Computed values

## amorphous form of InGaZnO4, O atom (bonded to 1 In and 2 Ga; 3.15 Å from the defect) at an O vacancy (charge 0; the missing O was bonded to 2 Ga and 1 Zn; nearest metals Ga at 1.6 Å, Ga at 1.6 Å, Zn at 2.0 Å, Zn at 3.8 Å and In at 3.8 Å)
LAK on r2SCAN geometries results
remark: such values missed their lab check; a learned potential made the glass
NQCC C_Q for ¹⁷O: 5.43 MHz

## amorphous oxide with a metal composition of In:Ga:Zn = 1:2:1, O atom (bonded to 1 In, 1 Ga and 2 Zn; 3.16 Å from the defect) at an O vacancy (charge 0; the missing O was bonded to 1 In, 2 Ga and 1 Zn; nearest metals Ga at 1.6 Å, In at 1.6 Å, Zn at 1.9 Å, Ga at 3.2 Å and Ga at 3.2 Å)
LAK on r2SCAN geometries results
remark: such values missed their lab check; a learned potential made the glass; includes a lasting rearrangement of the glass
NQCC C_Q for ¹⁷O: 1.90 MHz

## amorphous oxide with a metal composition of In:Ga:Zn = 1:3:2, O atom (bonded to 1 In, 1 Ga and 2 Zn; 2.97 Å from the defect) at interstitial H (charge -1; as H on metal; nearest metals In at 1.8 Å, Zn at 2.0 Å, In at 2.8 Å, Ga at 2.9 Å and Zn at 3.2 Å)
HSE06 on r2SCAN geometries results
remark: such values missed their lab check; a learned potential made the glass; usually not the lowest form at this charge
NQCC C_Q for ¹⁷O: 3.16 MHz

## amorphous oxide with a metal composition of In:Ga:Zn = 3:2:1, O atom (bonded to 1 In, 1 Ga and 2 Zn at 1.87 to 2.20 Å), defect-free quenched configuration #1
DFT (r2SCAN) results
remark: such values missed their lab check; a learned potential made the glass
NQCC C_Q for ¹⁷O: -2.20 MHz
quadrupolar asymmetry: 0.06

## amorphous In-Ga oxide (In:Ga = 1:1), O atom (bonded to 3 In and 1 Ga; 2.52 Å from the defect) at an O vacancy holding two H (charge 0; as two H on metals; the missing O was bonded to 1 In and 2 Ga; nearest metals Ga at 1.9 Å, Ga at 2.0 Å, In at 2.2 Å, In at 3.5 Å and Ga at 3.7 Å)
DFT (r2SCAN) results
remark: such values missed their lab check; a learned potential made the glass
NQCC C_Q for ¹⁷O: 3.09 MHz
quadrupolar asymmetry: 0.57

## amorphous form of In2O3, O atom (bonded to 5 In; to 4 In without the defect; 3.41 Å from the defect) at interstitial H (charge +1; as a hydroxyl; nearest metals In at 2.5 Å, In at 2.6 Å, In at 2.7 Å, In at 2.7 Å and In at 2.7 Å)
LAK on r2SCAN geometries results
remark: such values missed their lab check; a learned potential made the glass
NQCC C_Q for ¹⁷O: 2.36 MHz

## amorphous oxide with a metal composition of In:Ga:Zn = 1:3:6, O atom (bonded to 2 Ga and 1 Zn; 3.29 Å from the defect) at interstitial H (charge +1; as a hydroxyl; nearest metals Ga at 2.4 Å, Zn at 2.6 Å, Zn at 2.7 Å, Zn at 2.8 Å and Ga at 3.2 Å)
DFT (r2SCAN) results
remark: such values missed their lab check; a learned potential made the glass
NQCC C_Q for ¹⁷O: 4.91 MHz
quadrupolar asymmetry: 0.74

## amorphous oxide with a metal composition of In:Ga:Zn = 2:1:2, O atom (bonded to 1 In and 3 Zn; 3.69 Å from the defect) at interstitial H (charge -1; as a hydroxyl; nearest metals Zn at 2.4 Å, In at 2.5 Å, Zn at 2.7 Å, Zn at 2.7 Å and In at 2.9 Å)
LAK on r2SCAN geometries results
remark: such values missed their lab check; a learned potential made the glass; metals trap two of the electrons, and in HSE06 such forms are almost never as stable as charge +1; includes a lasting rearrangement of the glass
NQCC C_Q for ¹⁷O: -2.24 MHz

## amorphous Ga-Zn oxide (Ga:Zn = 1:1), O atom (bonded to 2 Ga and 1 Zn; 3.26 Å from the defect) at an O vacancy (charge 0; the missing O was bonded to 3 Ga; nearest metals Ga at 1.5 Å, Ga at 1.7 Å, Ga at 2.7 Å, Zn at 3.1 Å and Zn at 3.2 Å)
HSE06 on r2SCAN geometries results
remark: such values missed their lab check; a learned potential made the glass
NQCC C_Q for ¹⁷O: 5.47 MHz

## amorphous In-Ga-Zn oxide (In:Ga:Zn = 4:2:3), O atom (bonded to 2 In and 1 Ga; 3.55 Å from the defect) at an O vacancy (charge +2; the missing O was bonded to 1 In, 1 Ga and 2 Zn; nearest metals Zn at 2.3 Å, Zn at 2.3 Å, Ga at 2.9 Å, Ga at 3.2 Å and In at 3.7 Å)
DFT (r2SCAN) results
remark: such values missed their lab check; a learned potential made the glass; includes a lasting rearrangement of the glass
NQCC C_Q for ¹⁷O: 5.87 MHz
quadrupolar asymmetry: 0.69

## amorphous oxide with a metal composition of In:Ga:Zn = 1:4:1, O atom (bonded to 2 In and 1 Ga; 3.02 Å from the defect) at interstitial H (charge -1; as H on metal; nearest metals In at 1.9 Å, In at 2.0 Å, Zn at 2.8 Å, In at 2.9 Å and Ga at 3.2 Å)
HSE06 on r2SCAN geometries results
remark: such values missed their lab check; a learned potential made the glass; usually not the lowest form at this charge; the sign means little, as η is near 1
NQCC C_Q for ¹⁷O: 5.55 MHz

## amorphous oxide with a metal composition of In:Ga:Zn = 1:1:4, O atom (bonded to 1 In and 3 Zn; 2.86 Å from the defect) at an O vacancy holding one H (charge +1; as H on metal; the missing O was bonded to 4 Zn; nearest metals Zn at 2.1 Å, Zn at 2.3 Å, Zn at 2.4 Å, Zn at 2.6 Å and Zn at 3.3 Å)
HSE06 on r2SCAN geometries results
remark: such values missed their lab check; a learned potential made the glass; includes a lasting rearrangement of the glass
NQCC C_Q for ¹⁷O: 2.42 MHz